Computed values

Q: What does r²SCAN+rVV10 give for a surface N atom (bonded to 2 H and Si, and to Si of the adsorbate; donating an H bond to N; level with the adsorbate-free surface's top heavy atom) beside intact adsorbed SiH2 on Si3N4(0001) (β phase, NH2: 6.0 nm⁻², NH: 6.0 nm⁻²) (coverage 0.67 × 10¹⁴ cm⁻²)?
A: The min. N-H bond distance is 1.02 Å, the longest N–H bond is 1.03 Å, the d_N-Si is 1.80 Å, the N(surface)-Si(adsorbate) bond distance is 1.97 Å and the H···N distance of the donated hydrogen bond is 1.97 Å.